Computed values

When CaIr4Ga4 [P4/mmm] is calculated with r²SCAN, the density ρ is 12.45 g/cm^3, the decomposition energy (negative if stable) is 30 meV/atom, the E_coh per atom is 5.22 eV/atom and the electronic DOS g(EF) is 0.27 per eV per atom.